First-principles data

With r2SCAN, we obtain for Ag2 Pt4 S5 Se1 (Cm, no. 8) (remark: doubtful) a m_e* of 0.23 m0.
Calculations on Ge3 S4 Se4 Sn1 (P1, no. 1) with TM yield a m_e* of 0.65 m0.
With LDA, we obtain for Ba1 Bi2 S1 Sr3 (I4mm, no. 107) a m_e* of 0.22 m0.
Calculations on Cd1 I4 Pb1 (C2/m, no. 12) with SCAN+rVV10 yield a m_e* of 0.41 m0.
Calculations on Cu2 Ge1 S3 (Cmc2_1, no. 36) with OFR2 yield a m_e* of 0.12 m0.
Calculations on Ag3 Cd2 Cu1 I8 (C2, no. 5) with HLE16 yield a m_e* of 0.60 m0.
With LDA, we obtain for a sheet of HgTeCl (P-1) (4 layers) a m_e* of 0.17 m0.
With PBEsol, we obtain for Ba1 F8 Mo2 (Immm, no. 71) (remark: not the ground state; doubtful) a m_e* of 2.75 m0.